| formula | space group | system | theory | thermopower at 300 K for a doping level of 1e+18 cm⁻³ [μV/K] | thermopower at 300 K for a doping level of 1e+19 cm⁻³ [μV/K] | thermopower at 300 K for a doping level of 1e+20 cm⁻³ [μV/K] | thermopower at 300 K for a doping level of 1e+21 cm⁻³ [μV/K] |
|---|---|---|---|---|---|---|---|
| CaSr₂As₂ | Ibam | p-type carriers | r2SCAN with spin–orbit coupling | 480 | 286 | 123 | 59 |